DFT results

Q: What does OFR2 give for tetragonal Ca₄Ga₈SnGe₃ (#139) (remark: doubtful: it includes the strain energy of another functional's geometry)?
A: The E_mix (ref. CaGa₂Sn and CaGa₂Ge, both P4/mmm) is 1.555 meV per atom.